Calculated properties

PaSe₂Cl [No. 6] was studied in optB86b-vdW, where its magnetic moment equals 0.00 μ_B/atom.
Within r²SCAN, SnS₂ (tin(IV) sulfide) [No. 227] is found to have a crystallographic density Dx of 4.27 g/cm^3 and an E_coh per atom of 3.54 eV/atom. As measured, SnS2 (P-3m1) has a cohesive energy of 3.49 eV per atom (heats of formation). As measured, SnS2 (berndtite, P-3m1) has a density of 4.5 g/cm³ (synthetic).